When the (010) surface of Nb2WRuO8 (Cmmm) (6.9 Å film) is calculated with r²SCAN+rVV10, the work function is 4.91 eV. When Ta<sub>5</sub>W<sub>4</sub>Al(110) (No. 123) (9.2 Å film) is calculated with HSE12s, the work function is 4.96 eV. When SrZnSn<sub>2</sub>(010) (No. 11) (13.5 Å film) is calculated with HSE06, the work function is 3.78 eV. We ran HSE06 on the (10-11) surface of YAlSi2 (P-3m1) (13.5 Å film) and found that its work function is 4.35 eV.